Simulation summary

crystal, case, functional, remark, result
low quartz (SiO2), "sulfur incorporated on the oxygen sublattice paired with phosphorus incorporated on the silicon sublattice, charge +1, atom: P with 3 O at 1.53 to 1.55 Å and 1 S at 2.00 Å, part of the defect", r2SCAN ΔSCF, "such values missed their lab check, which had only other elements", P 2p core-level shift with respect to P_Si in the +1 charge state -0.85 eV; initial-state P 2p binding-energy shift with respect to the P_Si defect with charge +1 -0.40 eV; final-state contribution to the P 2p core-level shift relative to P on the Si site in charge state +1 -0.45 eV
initial complex formed between HfI4 and CH3OH in the gas phase before protolytic cleavage to Hf(CH3O)I3 and HI, singlet, ωB97X-D3(BJ), -, Hf–I distance (bond broken in the reaction) 2.71 Å; Mayer bond index of the Hf-I bond that the reaction cleaves 1.03; H–O distance (bond broken in the reaction) 0.97 Å; Mayer bond index of the H-O bond that the reaction cleaves 0.92; r_Hf–O (bond formed during the reaction) 2.29 Å; MBO(Hf–O) for the bond formed during the reaction 0.35